Calculated properties

compound  space group  functional  result  experimental value
cubic ZnSeS  P2_13, #198  HSE06  calculated smallest valence-to-conduction band separation at the same k-point 2.35 eV  -
2H-SiC  P6_3mc, #186  GW (G0W0@r2SCAN)  calculated band gap Eg 3.52 eV  band gap = 3.2 eV (2H)